Simulation summary

We ran r2SCAN with independent particles and HSE06's gap, at long wavelengths on Na3Hg6Sn4F23 in P1 and found that its Δn(ω→0) in the IPA is 0.440 and its long-wavelength refractive index (IPA) is 1.79.
We ran r2SCAN, from the Fermi surface on Nb5Ga3 in I4/mcm and found that its average plasma frequency ωp is 2.67 eV.
When SrB6O10 in P3_1 is calculated with r2SCAN+rVV10, the magnetization M is 0.00 Bohr magnetons per atom.
We ran PBE on Cs2Au in Pnma and found that its density ρ is 4.80 g/cc, its E_compound − E_competing phases is 18 meV per atom, its atomisation energy per atom is 1.69 eV per atom and its density of states at the Fermi energy is 1.03 per eV per atom.